First-principles data

trigonal Bi2In2Te5 in #164 | rev-vdW-DF2 | net magnetic moment 0.00 μB per atom
hexagonal V9CON7 in #187 | r2SCAN | formation energy -1.33 eV per atom
CoBO3 in Ama2, (010) surface | r2SCAN | surface energy 0.87 J/m²
tetragonal CuZnAuGeTe4 in #82 | HSE06+D3 | formation energy -0.17 eV per atom
monoclinic YMo2SbO9 in #15 | r2SCAN | shear modulus 29 GPa | Young's modulus 74 GPa
rhombohedral RbPrS2 in #166 | HSE06 | strongest Raman line above 50 cm⁻¹ in HSE06 201 cm⁻¹ | scattering efficiency of the strongest Raman line above 50 cm⁻¹ in HSE06 244.1 10⁻⁹ per cm and steradian | scattering efficiency of all the Raman lines above 50 cm⁻¹, longitudinal ones aside, in HSE06 283.4 10⁻⁹ per cm and steradian | share of the strongest Raman line in the spectrum's area, in HSE06 86 % | highest vibration at Γ, without the longitudinal shift, in HSE06 255 cm⁻¹
rhombohedral Cu4ZnTa3O12 in #146, temperature: 300 | Boltzmann equation in r2SCAN+U (remark: without scattering by spins) | mean lattice thermal conductivity in r2SCAN+U at 300 K 2.57 W/(m K) | lattice thermal conductivity in its worst direction at 300 K by the Boltzmann equation in r2SCAN+U 2.44 W/(m K) | ratio of the best direction's lattice thermal conductivity to the worst's at 300 K by the Boltzmann equation in r2SCAN+U 1.15
W3B2C2 in P63/mmc | r2SCAN | density 14.12 g/cm³ | energy above competing phases 9 meV/atom | cohesive energy 7.62 eV/atom | states at Fermi level 0.10 per eV per atom
CaGe3Se4 in P1 | B3LYP | formation energy -0.69 eV per atom
trigonal Al2Rh4O9 in #165, temperature: 300 | Boltzmann equation in r2SCAN | mean lattice thermal conductivity in r2SCAN at 300 K 31.5 W/(m K) | lattice thermal conductivity in its worst direction at 300 K by the Boltzmann equation in r2SCAN 28.33 W/(m K) | ratio of the best direction's lattice thermal conductivity to the worst's at 300 K by the Boltzmann equation in r2SCAN 1.17 | mean width of the phonons, as a share of their frequency, at 300 K by the Boltzmann equation in r2SCAN 0.57 % | share of the lattice thermal conductivity that is tunnelling between modes at 300 K by the Boltzmann equation in r2SCAN 1.03 %
LiHf2ZrN4 in P4/mmm | r2SCAN | net magnetic moment 0.00 μB per atom
Sn5P12S5 in Pm | r2SCAN+rVV10 | density 3.73 g/cm³ | energy above competing phases 25 meV/atom | cohesive energy 3.63 eV/atom
tetragonal Li2GaAlSi2 in #115, (112) slab | r2SCAN | ionization potential 3.77 eV
monoclinic Ti4VC4 in #12 | r2SCAN | volume 10.9 Å³ per atom
orthorhombic TiO2 in #60 | r2SCAN with independent particles and HSE06's gap, where absorption reaches 1 per μm | photon energy at which absorption reaches 1 per μm 3.99 eV
ScOs2Ga in Fm-3m, (331) surface | r2SCAN | surface energy 1.46 J/m²